Simulation summary

| crystal | symmetry | system | theory | result |
|---|---|---|---|---|
| B20 PtAl | - | - | PBEsol+SOC | density of electronic states g(E) within roughly 0.4 eV on either side of the Fermi level 0.230 states/eV per atom |
| GaAl2N2As | P3m1, No. 156 | - | r²SCAN+D4 | density of electronic states g(E) within roughly 0.4 eV on either side of the Fermi level 0.111 states/eV per atom |
| Hf4GeC2P | P-6m2, No. 187 | Si incorporated on the C sublattice, 1/8 substitution | LDA | density of electronic states g(E) within roughly 0.4 eV on either side of the Fermi level 0.330 states/eV per atom |
| YAg4Al8 | C2/m, No. 12 | neutral Ag vacancy, 26-atom simulation cell | LDA | density of electronic states g(E) within roughly 0.4 eV on either side of the Fermi level 0.322 states/eV per atom |
| C14 MgIr2 | - | neutral Mg-on-Ir antisite (6-fold site), 36-atom simulation cell | optPBE-vdW | density of electronic states g(E) within roughly 0.4 eV on either side of the Fermi level 0.712 states/eV per atom |
| CaTi2O4 | Cmcm | - | MS0 | density of electronic states g(E) within roughly 0.4 eV on either side of the Fermi level 0.381 states/eV per atom |
| ordered Sn0.125Ge0.75Si0.125 | Cm, No. 8 | neutral Ge vacancy (site 10 of 12), 48-atom simulation cell | optB86b-vdW | density of electronic states g(E) within roughly 0.4 eV on either side of the Fermi level 0.140 states/eV per atom |
| ordered Mg3In0.5Al0.5 | P4/mmm, No. 123 | Ag incorporated on the Mg sublattice (next to 2 Al, 2 In and 8 Mg), with 4.17% silver | WC | density of electronic states g(E) within roughly 0.4 eV on either side of the Fermi level 0.398 states/eV per atom |
| Mg3Y | Pm-3m, No. 221 | neutral Mg vacancy, 32-atom simulation cell | PBEsol | density of electronic states g(E) within roughly 0.4 eV on either side of the Fermi level 0.822 states/eV per atom |
| ordered Ti2MnRh2AuAl0.5Ga1.5 | Fmm2, No. 42 | - | HSE06 | density of electronic states g(E) within roughly 0.4 eV on either side of the Fermi level 0.271 states/eV per atom; ΔH_mix relative to Ti2MnRh2AuGa2 (P-4m2) and Ti2MnRh2AuAl2 (P-4m2) -0.578 meV atom⁻¹ |
| YZrB4 | P6/mmm, No. 191 | - | r²SCAN | density of electronic states g(E) within roughly 0.4 eV on either side of the Fermi level 0.222 states/eV per atom |
| Cr4InGeC2 | P-6m2, No. 187 | neutral In self-interstitial, 32-atom simulation cell | PBEsol | density of electronic states g(E) within roughly 0.4 eV on either side of the Fermi level 0.840 states/eV per atom; near-EF spin polarization -0.06 %; M_tot per cell 0.641 μB; highest spin moment of any atom 0.350 μB |